With one-shot HSE06 on r²SCAN+rVV10 orbitals and geometries, we obtain for a polar o-phase (Pca21) ZrO2 (111) film with 5 layers of metal ions and vacuum on both sides (polarization along c, fluorine substituted for oxygen 2:1 on both surfaces, 4 O replaced per surface per 46 Å² cell) (remark: not checked against measurements; the k-mesh can miss a band edge) an ionisation energy (polarization's positive face) of 9.34 eV, an ionisation energy (polarization's negative face) of 10.03 eV, an electron affinity (polarization's positive face) of 4.01 eV, an electron affinity (polarization's negative face) of 4.70 eV and a calculated band gap (counting any surface states) of 5.34 eV.

With r²SCAN+rVV10, we obtain for a polar o-phase (Pca21) Hf0.5Zr0.5O2 (111) film with 5 layers of metal ions and vacuum on both sides (polar c axis, alternating Hf/Zr planes, Cl⁻ and H⁺ added to the positive and negative faces respectively, 1 of each per 45 Å² surface cell) (remark: the same calculation in HSE06 missed its lab check; sensitive to the arrangement of H; the k-mesh can miss a band edge) an ionisation energy (from the bulk band edge, polarization's positive face) of 7.87 eV and an ionisation energy (from the bulk band edge, polarization's negative face) of 6.44 eV.

Calculations on a polar o-phase (Pca21) HfO2 (111) film with 5 layers of metal ions and vacuum on both sides (polar axis along c, under +3% biaxial strain, 1 OH⁻ adsorbed on the positive surface and 1 H⁺ on the negative surface per 48 Å² cell) with one-shot HSE06 on r²SCAN+rVV10 orbitals and geometries (remark: not checked against measurements; sensitive to the arrangement of H; the k-mesh can miss a band edge) yield an ionisation energy (polarization's positive face) of 7.66 eV, an ionisation energy (polarization's negative face) of 6.79 eV, an electron affinity (polarization's positive face) of 1.96 eV, an electron affinity (polarization's negative face) of 1.09 eV and a calculated band gap (counting any surface states) of 5.70 eV.

Calculations on a freestanding (001)-oriented brookite (Pbca) TiO2 film 10 cation layers thick (9.2 x 5.4 x 5.1 Å reference cell for hkl, uncovered surfaces) with one-shot HSE06 on r²SCAN+rVV10 orbitals and geometries (remark: not checked against measurements; the k-mesh can miss a band edge) yield an ionisation energy (mean of both faces) of 8.20 eV.

Calculations on a freestanding rutile-type GeO2 (P42/mnm) nanosheet with (100) faces and a thickness of 4 cation layers (uncovered surfaces) with r²SCAN+rVV10 (remark: not checked against measurements; the k-mesh can miss a band edge) yield an ionisation energy (mean of both faces) of 8.86 eV, an electron affinity (mean of both faces) of 5.91 eV and a calculated band gap (counting any surface states) of 2.95 eV.

With one-shot HSE06 on r²SCAN+rVV10 orbitals and geometries, we obtain for a free-standing (100) film of 12 cation layers cut from rock salt (Fm-3m) MgO (bare) (remark: this method missed its lab check; the k-mesh can miss a band edge) an ionisation energy (from the bulk band edge, mean of both faces) of 6.22 eV.